Simulation summary

compound	space group	case	theory	result
GeSi2O2	P1, No. 1	-	r²SCAN	density 3.12 g/cm³; energy above competing phases 58 meV/atom; cohesive energy 5.53 eV/atom
Zr3Nb2Sn3	I4/m	-	r²SCAN	density 8.02 g/cm³; cohesive energy 5.37 eV/atom; states at Fermi level 0.587 per eV per atom
Sr2La2NbAs5	Pmc21	no spin	r²SCAN	density 5.29 g/cm³; cohesive energy 4.59 eV/atom
ScSn2O3F	Cm, No. 8	-	r²SCAN	density 4.82 g/cm³; energy above competing phases 130 meV/atom; cohesive energy 5.27 eV/atom
Cu6InP3	Imm2, No. 44	-	r2SCAN+rVV10	density 6.79 g/cm³; energy above competing phases 155 meV/atom; cohesive energy 3.79 eV/atom; states at Fermi level 0.17 per eV per atom
BaLaFe4As4	P4/mmm, No. 123	-	r²SCAN	density 6.60 g/cm³; energy above competing phases 29 meV/atom; cohesive energy 4.31 eV/atom; states at Fermi level 0.32 per eV per atom
Y2Ni2O5	Pmc21	-	r2SCAN+U	density 6.14 g/cm³; energy above competing phases 96 meV/atom
MnSbO4	I41md, No. 109	-	r²SCAN	density 6.05 g/cm³; cohesive energy 4.64 eV/atom; states at Fermi level 0.122 per eV per atom
BiCu3O4	P21/c, No. 14	-	r2SCAN+rVV10	density 7.62 g/cm³; energy above competing phases 93 meV/atom; cohesive energy 4.13 eV/atom
CuTa2Se5	Cmcm	no spin	r2SCAN+rVV10	density 7.55 g/cm³; cohesive energy 5.03 eV/atom; states at Fermi level 0.469 per eV per atom
NiPdF4	Pnc2, No. 30	-	r2SCAN+U	density 5.42 g/cm³; energy above competing phases 28 meV/atom
Na2CoN	P-3m1, No. 164	-	r²SCAN	density 3.15 g/cm³; energy above competing phases -50 meV/atom; cohesive energy 3.04 eV/atom
Ba3Ru2P4	Pnma, No. 62	-	r²SCAN	density 5.29 g/cm³; energy above competing phases 201 meV/atom; cohesive energy 4.53 eV/atom; states at Fermi level 0.77 per eV per atom
CaReO3	R-3c, No. 167	-	r²SCAN	density 7.73 g/cm³; energy above competing phases 67 meV/atom; cohesive energy 5.92 eV/atom
TiCu3P2	P2/m	-	r2SCAN+rVV10	density 6.01 g/cm³; cohesive energy 4.51 eV/atom; states at Fermi level 0.321 per eV per atom
NdNi2SbO6	C2/m	-	r2SCAN+U+rVV10	density 6.08 g/cm³; energy above competing phases 87 meV/atom